Calculated properties

We ran r2SCAN+D3(BJ) on C$_{12}$H$_{12}$N$_{2}$Te$_{2}$ (#2) (+1.2% strain applied along the [001] axis) and found that its electron effective mass m* is 1.20 m_0.

When Ag$_{3}$AsO$_{3}$ (#161) is calculated with rSCAN, the electron effective mass m* is 1.01 m_0.

When Mg$_{3}$Be$_{2}$Se$_{2}$Te$_{3}$ (#160) (-1% isotropic strain within the (0001) plane) is calculated with DFT (r2SCAN), the electron effective mass m* is 0.25 m_0.

We ran r2SCAN+rVV10 on hexagonal Ge$_{2}$Bi$_{2}$Te$_{5}$ (#164) ((0001) in-plane biaxial strain of -2.4%, no out-of-plane cell relaxation) and found that its electron effective mass m* is 0.14 m_0.

When Si$_{5}$GeP$_{8}$ (#9) is calculated with DFT (LDA), the electron effective mass m* is 0.39 m_0.

When Pb4Se3Te (P4mm) is calculated with DFT (r2SCAN), the electron effective mass m* is 0.18 m_0.

We ran hybrid DFT (HSE06) on sodium hydrogen selenide (#11) and found that its electron effective mass m* is 0.28 m_0.

We ran DFT (r2SCAN) on WLuN$_{3}$ (#12) and found that its electron effective mass m* is 0.46 m_0.